Simulation summary

Task: estimate the r2SCAN result for Al2HgTe4 (space group Pmn2_1, orthorhombic).
Answer: calculated direct gap E_g^dir 1.56 eV

Q: What does HSE06 give for K3Mn2H2F5 (space group Immm)?
A: The calculated direct gap E_g^dir is 5.06 eV.

Q: What does HSE06 give for SnSrAs2 (space group I4/mcm, tetragonal)?
A: The calculated direct gap E_g^dir is 1.04 eV.

Task: estimate the HSE06 result for Zr5NaN7 (space group Cmcm, orthorhombic).
Answer: calculated direct gap E_g^dir 0.79 eV and calculated E_g (with SOC) 0.79 eV

Q: What does HSEsol give for Bi3Ba8AsSe2 (space group C2, monoclinic)?
A: The calculated direct gap E_g^dir is 1.32 eV, the ρ is 6.10 g/cm³ and the E_hull (compound itself excluded from the hull) is 5 meV/atom.

Task: estimate the HSE06 result for VLuLaO5 (space group Pnma, orthorhombic).
Answer: calculated direct gap E_g^dir 3.29 eV, ρ 6.63 g/cm³ and E_hull (compound itself excluded from the hull) 44 meV/atom

Q: What does HSE06+D3 give for GaBiF8 (space group C2/m, monoclinic)?
A: The calculated direct gap E_g^dir is 3.81 eV, the calculated E_g (with SOC) is 3.85 eV, the ρ is 5.17 g/cm³ and the E_hull (compound itself excluded from the hull) is 87 meV/atom.

Task: estimate the HSE06 result for IrBa4O7 (space group Pc, monoclinic).
Answer: calculated direct gap E_g^dir 2.01 eV